formula & system & functional & remark & relative shift in the optical (conductivity) effective mass caused by the spin–orbit interaction (undoped host, rigid-band model, matched electron concentration) [%] \\
\hline
GaSb (F-43m) with Ge on 6.25% of the Ga sites (1.1×10²¹ cm⁻³) & periodic array of neutral dopants, at the undoped r2SCAN+rVV10 lattice & r²SCAN & the same calculation in HSE06 missed its lab check & 2 \\